DFT results

Formula, Space group, Case, Theory, Result, lab value
strontium telluride, P6₃/mmc, under 1.5 GPa pressure, PBEsol, lowest optical phonon at the zone centre (negative if imaginary) 85.20 cm⁻¹; mean electronic relative permittivity 6.262; long-wavelength refractive index (mean over directions) 2.502; birefringence (extraordinary less ordinary index) 0.001, SrTe (Fm-3m) at ambient pressure: refractive index 2.408 (at 589 nm)
Cu₄KNb₂S₈Tl, Pm, -2% equibiaxial strain in (100), DD-RSH-CAM+SOC, theoretical smallest direct gap 2.942 eV, -
Ta3MoAl2C2, P3m1, -, r²SCAN, resistivity from phonons at 300 K (in the basal plane) 14.23 μΩ cm; electron-phonon coupling constant λ 0.361; electrons' mean free path at 300 K 8.140 nm, -
Cl₄F₂GeK₂, I4/mmm, -, r²SCAN, energy of formation -2.04 eV per atom, -